- tetragonal Hf0.5Zr0.5O2:Ga,Ta (P42/nmc, 6.25% Ga and 6.25% Ta relative to all cations), fully relaxed, single Hf14Zr14Ga2Ta2O64 SQS: r²SCAN+rVV10 (remark: the tetragonal cell is distorted, and is tetragonal only on average) density 8.264 g/cm³
- Ru2Si (space group Pnma), randomly placed Ru atoms on Si sites, 6.2 per 100 lattice sites, or 19% of the Si sites: PBEsol density 10.4 g/cm³, volume change from the perfect crystal with as many sites (uncertain by 0.5 points or more) 1.1 %
- solid Cd(C8H20N2)(hfac)2 (C8H20N2 has SMILES CCN(C)CCN(C)CC), molecular crystal, space group P21/c, 4 formula units per primitive cell, an ordered model of a disordered crystal: rev-vdW-DF2 density 1.788 g/cm³, lattice constant along the unique axis 17.100 Å
- vacancy-compensated Al-doped ZrO2 (monoclinic, P21/c) with 6.25% Al on cation sites and 1.56% vacancies on O sites, Zr30Al2O63 SQS supercell, one configuration, matched to the polar phase's (001) plane at 0% biaxial strain, own lowest-energy orientation: r²SCAN+rVV10 density 5.696 g/cm³, effective polar phonon frequency 350 cm-1
- Ni2Si (space group Pnma, #62), disorder due to antisite defects, degree of long-range order η = 0.91, 1 for perfect order, 0 for a random alloy: PBEsol density 7.57 g/cm³, volume change from the perfect crystal with as many sites (uncertain by 0.5 points or more) 0.5 %
- Y- and Nb-codoped o-HfO2 (Pca2₁), Y at 3.12% and Nb at 3.12% of the cation sublattice, fully relaxed, single Hf30YNbO64 SQS: r²SCAN+rVV10 density 10.248 g/cm³, effective polar phonon frequency 308 cm-1
- Ir (space group Fm-3m), randomly placed Al atoms on Ir sites, 2.9 per 100 lattice sites: PBEsol density 22.1 g/cm³, volume change from the perfect crystal with as many sites (uncertain by 0.5 points or more) -0.1 %
- wurtzite AlN alloyed with Sc at 4.17% of the cation sites, fully relaxed, single Al46Sc2N48 SQS: r²SCAN+rVV10 density 3.295 g/cm³, effective polar phonon frequency (perpendicular to c) 670 cm-1, effective polar phonon frequency (along c) 607 cm-1
- aluminum-doped HfO2 in the polar Pca2_1 phase, Al on 6.25% of cation sites with compensating V_O on 1.56% of O sites, (111)-oriented film at -1% biaxial strain, single Hf30Al2O63 special quasirandom structure: r²SCAN+rVV10 density 10.253 g/cm³, effective polar phonon frequency 292 cm-1
- Na/Al co-substituted wurtzite ZnO with cation-site fractions of 4.17% Na and 4.17% Al, fully relaxed, single Zn44Na2Al2O48 SQS: r²SCAN+rVV10 density 5.519 g/cm³, effective polar phonon frequency (perpendicular to c) 406 cm-1, effective polar phonon frequency (along c) 381 cm-1
- Ti-substituted wurtzite ZnO (cation-site fraction 2.08%) with compensating cation vacancies (cation-site fraction 2.08%), fully relaxed, single Zn46TiO48 SQS: r²SCAN+rVV10 density 5.639 g/cm³, effective polar phonon frequency (perpendicular to c) 395 cm-1, effective polar phonon frequency (along c) 368 cm-1
- wurtzite AlN alloyed with Sc at 45.8% of the cation sites, fully relaxed, single Al26Sc22N48 SQS: r²SCAN+rVV10 density 3.439 g/cm³, effective polar phonon frequency (perpendicular to c) 599 cm-1, effective polar phonon frequency (along c) 438 cm-1